{"compound": "W replacing Hf near the interface of amorphous HfO2 on a single WSe2 layer", "system": "3.4 Å into the amorphous HfO2 from interface 1, at a site bonded to 6 O", "method": "HSE06+D3(BJ)", "remark": "one site in one model; this method missed its lab check", "Fermi contact coupling of 183W at the atom carrying the most spin, charge state -1 [MHz]": -72.9}